Cd5S3SeTe in R3m, (11-20) surface, 8.5 Å film; PBE (remark: doubtful: it includes the strain energy of another functional's geometry); γ_surf: 0.29 J/m2
NaAlSSe in R3m, (11-20) slab, 12.6 Å slab; PET-OMAD-S (machine-learned potential); γ_surf: 0.49 J/m2
ordered Ta0.5Nb0.5Al3 in C2/m, (010) slab, 5.7 Å slab; PBEsol; γ_surf: 2.20 J/m2
half-Heusler ScNiSb in F-43m, (110) slab, 10.7 Å slab; SevenNet-0+D3(BJ) (machine-learned potential); γ_surf: 1.54 J/m2